Computed values

At the r2SCAN meta-GGA level, Co→Al substitution (Co in place of Al) at the Σ3 (112)[1-10] symmetric tilt GB in CsCl-structure RhAl (one impurity atom per 0.87 nm²) (remark: not checked against measurements) shows a solute segregation energy to the energetically preferred site from a substitutional site in bulk RhAl (negative if bound) of -0.22 eV.